First-principles data

Crystal, Case, Method, Hirshfeld charge on each CH3 group [e], Hirshfeld charge on each C atom that bears no H [e]
gaseous MeC≡CMe, name: 2-butyne, ωB97X-D3(BJ), 0.10, -0.10